First-principles data

LDA gives SrGeTe2 (P4/mmm) (remark: doubtful) a hole mass (harmonic mean over directions) of 0.400 m_e.

GGA-PBEsol gives MgCdZn4Se6 (P3m1) (-1.5% uniaxial strain parallel to [1-100]) a hole mass (harmonic mean over directions) of 0.348 m_e, an energy relative to the unstrained cell of 1.143 meV/atom and a uniaxial stress, positive in tension of -0.944 GPa.

mBEEF gives Nb2RuAg3 (P6_3/mmc) a volume of 16.9 Å³/atom.

r²SCAN gives PdNiSi2 (P4mm) a density of states within about 0.2 eV of the Fermi level of 0.267 states/eV per atom and a mean Fermi velocity of 6.509 10⁵ m/s.

HSE predicts that CoCr2Se4 (C2/m) (-1.5% biaxial strain in the (001) plane) has a net magnetic moment of 1.00 μB/atom.

GGA-PBEsol predicts that NaBaHfNbO6 (F-43m) has a bulk modulus of 182 GPa.

r²SCAN predicts that In3Ga2AlP6 (Pm) (at 1.5 GPa) has a volume of 22.4 Å³/atom.

rev-vdW-DF2 gives NaHS (Cmme) (remark: doubtful: it relaxed to a cell whose proportions differ from the given one's by over 8%) a volume of 19.0 Å³/atom.

HSE predicts that Na2HgSnS2Te2 (Fmm2) has a longest distance from Na to its first shell of neighbours of 2.733 Å.

DD-RSH-CAM gives C18H4Cl4Sb4S4 (P-1) (remark: doubtful: the cells may differ in a second way, such as a distortion that only some of them made, so their differences needn't come from the stated change) a calculated band gap of 2.17 eV.

GGA-PBEsol predicts that NaHg2GaS4 (Ama2) has an energy relative to the I-42m order of 39.16 meV/atom.

LC-ωPBE gives MgAg2F8 (I422) a calculated smallest direct gap of 8.873 eV and a median energy of the optical transitions of 12.69 eV.

r²SCAN gives HfTaNb4B8 (C2/m) a density of states within about 0.4 eV of the Fermi level of 0.236 states/eV per atom.

GGA-PBEsol predicts that Ti3Ag3Co2 (R-3m) (fixed Ti3Ag3Pt2 cell) has a density of states within about 0.2 eV of the Fermi level of 1.265 states/eV per atom, a spin polarisation near the Fermi level of -7.30 % and a largest spin moment on one atom of 0.769 μB.

r²SCAN predicts that RbKMoCl4Br2 (C2) (-2.4% uniaxial strain parallel to [001]) has a lattice constant a of 9.788 Å, a lattice constant b of 10.16 Å, a lattice constant c of 7.295 Å, a density of 3.291 g/cm³, a mean distance to the nearest neighbour of 2.657 Å and a shortest distance from Rb to its first shell of neighbours of 3.487 Å.

optB88-vdW gives Au7AgCuSn3 (Imm2) a density of states within about 0.4 eV of the Fermi level of 0.311 states/eV per atom.

PBE+U predicts that CsCrV2O7 (P2/c) has a largest spin moment on one atom of 2.920 μB.

optPBE-vdW gives Hf2Re3Fe (R-3m) (fixed Hf2Mn3Fe cell) a net magnetic moment of 0.26 μB/atom.

GGA-PBEsol gives Sr2Pd4ZnSi3 (P-4m2) a formation energy of -0.74 eV/atom.

r²SCAN predicts that NiLiAs (F-43m) has a bulk modulus of 96 GPa.

rMS-RPBEl gives MgAg2ZrSe4 (I-4) (biaxial ε_∥ = +2.4%, (001) plane) a hole mass (harmonic mean over directions) of 1.121 m_e.

PET-OMat-S (machine-learned potential) gives Cu2PbTe3 (Imm2) a bulk modulus of 43 GPa.

MACE-MPA-0 (machine-learned potential) gives MnGa2Al6 (P-62m) a bulk modulus of 78 GPa.

r²SCAN predicts that LaCu4Sn2 (I4/mcm) (remark: without LO-TO splitting) has a highest zone-center phonon frequency of 225 cm-1.